DFT results

Task: estimate the r²SCAN + T-matrix and Boltzmann transport result for a phosphorus interstitial defect (P_{i}) in 4H-SiC (P63mc) (4H polytype, +3 charge state, defect concentration 1×10²⁰ cm⁻³, free-carrier scattering neglected) (remark: this method missed its lab check on dopants that give free carriers; the defect's scattering is probably a little low).
Answer: average phonon-defect scattering rate at 2 THz due to force-constant changes only 0.059 ns⁻¹, average phonon-defect scattering rate at 3 THz due to force-constant changes only 0.34 ns⁻¹, average phonon-defect scattering rate at 4 THz due to force-constant changes only 1.3 ns⁻¹, average phonon-defect scattering rate at 6 THz due to force-constant changes only 11 ns⁻¹, average phonon-defect scattering rate at 8 THz due to force-constant changes only 120 ns⁻¹ and average phonon-defect scattering rate at 12 THz due to force-constant changes only 170 ns⁻¹

Q: What does HSE06 (partly with r²SCAN force constants) + T-matrix and Boltzmann transport give for a titanium dopant on a gallium site (Ti_{Ga}) in β-Ga2O3 (C2/m) (1×10²⁰ defects per cm³ on octahedral gallium sites, each of charge +1, ignoring scattering by free electrons and holes) (remark: the same calculation in r2SCAN missed its lab check on dopants that give free carriers; the defect's scattering is probably a little low; the change in the bonds probably reaches beyond the atoms calculated)?
A: The average phonon-defect scattering rate at 1.5 THz due to force-constant changes only is 0.32 ns⁻¹, the average phonon-defect scattering rate at 2 THz due to force-constant changes only is 1.6 ns⁻¹, the average phonon-defect scattering rate at 3 THz due to force-constant changes only is 11 ns⁻¹, the average phonon-defect scattering rate at 4 THz due to force-constant changes only is 45 ns⁻¹ and the average phonon-defect scattering rate at 6 THz due to force-constant changes only is 26 ns⁻¹.